Simulation summary

## Nb6BiSb (Pm-3), Si substituting for Sb, 1 in 4
r2SCAN results
density of states within about 0.4 eV of the Fermi level: 0.711 states/eV per atom

## ordered Sc$_{0.5}$Al$_{0.5}$N (11$\bar{2}$0) surface (#156), slab thickness = 5.0 Å
r2SCAN results
mean distance to the nearest neighbour: 1.889 Å
distance between the film's outermost nuclei: 3.488 Å
shortest distance between two atoms: 1.807 Å

## CoMnTaSc (110) surface (#99), slab thickness = 6.5 Å
r2SCAN results
remark: doubtful
density of states within about 0.2 eV of the Fermi level: 1.216 states/eV per atom

## Au$_{2}$S (gold(I) sulfide) (#224), $\mathrm{Bi_{S}}$, 1 out of 8
PBE results
substitution energy: 2.6 eV

## Si7Ge (P-43m), neutral Si vacancy (next to 4 Si), 32-atom cell
PBE results
mean outward shift of the defect site's first shell of neighbours: -0.292 Å
largest shift of a host atom: 0.449 Å

## InAlPAs (Cc), (010) surface, 8.2 Å film
RPBE results
remark: doubtful: it includes the strain energy of another functional's geometry
surface energy: 0.6 J/m2

## PtSnTe$_{4}$ (#74)
PBEsol results
density of states within about 0.4 eV of the Fermi level: 0.472 states/eV per atom

## rock-salt barium oxide (001) surface, slab thickness = 11.0 Å
HSE06@PBE results
calculated smallest direct gap: 3.460 eV
experiment: bulk BaO (NaCl type, Fm-3m): smallest direct gap 3.98 eV (single crystal, 2 K, direct gap at X point)

## ordered MgS$_{0.8}$Te$_{0.2}$ (100) surface (#119), slab thickness = 8.3 Å
LDA results
calculated smallest direct gap: 1.888 eV

## NbTaHfC$_{3}$ (010) surface (#44), slab thickness = 4.5 Å
PBEsol results
density of states within about 0.2 eV of the Fermi level: 0.387 states/eV per atom

## ordered Hf$_{0.5}$Zr$_{0.5}$O$_{2}$ (#115), $\mathrm{Zr_{i}}^{0}$, calculated in a cell of 24 atoms
PBE results
calculated widest gap near the Fermi level: 2.076 eV
calculated gap between filled and empty levels: 1.062 eV

## VWS4 (No. 187), Br-for-S substitution (Br_{S}) (next to 3 V), 1 in 16
PBE+D3(BJ) results
density of states within about 0.4 eV of the Fermi level: 0.314 states/eV per atom